{"compound": "Hf4SO7", "space_group": "P1, no. 1", "system": "-1% [010] uniaxial strain", "method": "PBE", "directional harmonic mean hole mass ⟨1/m_h*⟩⁻¹ [m0]": 1.721}
{"compound": "Na4SrSe2F2", "space_group": "P4/mmm", "method": "PBE+D4", "remark": "doubtful", "directional harmonic mean hole mass ⟨1/m_h*⟩⁻¹ [m0]": 1.370}
{"compound": "Sb4S4BrI3", "space_group": "Pm, no. 6", "system": "+1% [001] uniaxial strain", "method": "PBE+D3(BJ)", "directional harmonic mean hole mass ⟨1/m_h*⟩⁻¹ [m0]": 1.093, "strain energy [meV/atom]": 0.189, "uniaxial stress (tension positive) [GPa]": 0.234}
{"compound": "Zr3GeSi2N8", "space_group": "Pm, no. 6", "method": "PBEsol", "remark": "doubtful", "directional harmonic mean hole mass ⟨1/m_h*⟩⁻¹ [m0]": 1.386}
{"compound": "GeSiC2", "space_group": "P-6m2, no. 187", "system": "-0.5% [0001] uniaxial strain", "method": "vdW-DF-cx", "directional harmonic mean hole mass ⟨1/m_h*⟩⁻¹ [m0]": 0.475}
{"compound": "CsAlO2 (cesium aluminate)", "space_group": "Fd-3m, no. 227", "method": "GLLB-SC", "remark": "doubtful", "directional harmonic mean hole mass ⟨1/m_h*⟩⁻¹ [m0]": 1.929}
{"compound": "InGa2Al2N5", "space_group": "R3m, no. 160", "system": "uniaxial ε_[1-100] = +3%, ε_⊥ = 0", "method": "PBEsol", "directional harmonic mean hole mass ⟨1/m_h*⟩⁻¹ [m0]": 0.579, "strain energy [meV/atom]": 10.17, "uniaxial stress (tension positive) [GPa]": 9.231}
{"compound": "NaCsTe", "space_group": "P4/nmm, no. 129", "method": "PBEsol", "remark": "doubtful", "directional harmonic mean hole mass ⟨1/m_h*⟩⁻¹ [m0]": 1.212}
{"compound": "Cd2MnSeTe2", "space_group": "Imm2, no. 44", "system": "(001) plane strained biaxially by -3%", "method": "LDA", "remark": "doubtful: the gap is so narrow that the bands may be inverted", "directional harmonic mean hole mass ⟨1/m_h*⟩⁻¹ [m0]": 0.084}
{"compound": "NiCdTi2O6", "space_group": "R3, no. 146", "system": "lattice parameters set to NiZnTi2O6 values", "method": "PBEsol", "remark": "doubtful", "directional harmonic mean hole mass ⟨1/m_h*⟩⁻¹ [m0]": 2.709}
{"compound": "Ge3Si3N8", "space_group": "Pm", "method": "PBE+D3", "directional harmonic mean hole mass ⟨1/m_h*⟩⁻¹ [m0]": 1.171}
{"compound": "akimotoite (MgSiO3)", "space_group": "R-3", "system": "at 2.5 GPa", "method": "rSCAN", "remark": "doubtful", "directional harmonic mean hole mass ⟨1/m_h*⟩⁻¹ [m0]": 2.353}
{"compound": "SrAl2B2Se7", "space_group": "R32, no. 155", "method": "PBE+D3(BJ)", "remark": "doubtful", "directional harmonic mean hole mass ⟨1/m_h*⟩⁻¹ [m0]": 5.866}
{"compound": "WMoO6", "space_group": "Pm, no. 6", "system": "(001) plane strained biaxially by +1.5%", "method": "rVV10", "remark": "doubtful", "directional harmonic mean hole mass ⟨1/m_h*⟩⁻¹ [m0]": 1.841}
{"compound": "Cd5Zn3Te8", "space_group": "Cm, no. 8", "method": "PBE", "directional harmonic mean hole mass ⟨1/m_h*⟩⁻¹ [m0]": 0.156}
{"compound": "LuTaO4", "space_group": "P-4m2", "method": "LDA", "directional harmonic mean hole mass ⟨1/m_h*⟩⁻¹ [m0]": 1.526}
{"compound": "GeO2 (germanium dioxide)", "space_group": "C2221, no. 20", "method": "PBE", "remark": "doubtful", "directional harmonic mean hole mass ⟨1/m_h*⟩⁻¹ [m0]": 4.326}
{"compound": "SnGe3O8", "space_group": "C2/m, no. 12", "method": "PBEsol", "directional harmonic mean hole mass ⟨1/m_h*⟩⁻¹ [m0]": 1.282}
{"compound": "Li2GeMoO6", "space_group": "R-3", "method": "PBEsol", "directional harmonic mean hole mass ⟨1/m_h*⟩⁻¹ [m0]": 1.914}
{"compound": "In8Te2Se5S", "system": "2D slab, uniaxially strained in-plane by +3%, normal to a shortest lattice vector, remaining dimensions unchanged", "method": "PBE+D3(BJ)", "directional harmonic mean hole mass ⟨1/m_h*⟩⁻¹ [m0]": 3.970}
{"compound": "NaZnVO4", "space_group": "Cmcm, no. 63", "method": "LAK", "remark": "doubtful", "directional harmonic mean hole mass ⟨1/m_h*⟩⁻¹ [m0]": 2.977}
{"compound": "K2CuAs", "space_group": "Cmcm, no. 63", "method": "PBEsol", "directional harmonic mean hole mass ⟨1/m_h*⟩⁻¹ [m0]": 1.778}
{"compound": "CdSnBr6", "system": "sheet", "method": "LDA+U", "remark": "doubtful", "directional harmonic mean hole mass ⟨1/m_h*⟩⁻¹ [m0]": 1.173}
{"compound": "Ba2TiSnO6", "space_group": "P4/mmm", "system": "+1.5% uniaxial strain along [100], other dimensions held", "method": "PBEsol", "remark": "doubtful", "directional harmonic mean hole mass ⟨1/m_h*⟩⁻¹ [m0]": 1.098}